At the LAK on r2SCAN geometries level, an O atom (neighbours Zn at 1.90 Å (which has 4 O), In at 2.05 Å (4 O), In at 2.10 Å (5 O); 2.63 Å from the defect) at interstitial H (charge 0; as H on metal; nearest metals In at 1.8 Å, Ga at 3.0 Å, Ga at 3.6 Å, Zn at 3.6 Å and Zn at 4.3 Å) in a-InGaZnO4 at a low density of 4.75 g/cm³ (remark: a learned potential made the glass; the structure isn't a minimum in HSE06; this form is never the stable one in HSE06) shows a ¹⁷O isotropic hyperfine coupling constant of -35.2 MHz, a ¹⁷O hyperfine principal value (smallest in magnitude) of -7.5 MHz, an oxygen-17 principal hyperfine parameter A of intermediate magnitude of -8.3 MHz and a largest-magnitude principal value of the ¹⁷O hyperfine tensor of -89.7 MHz.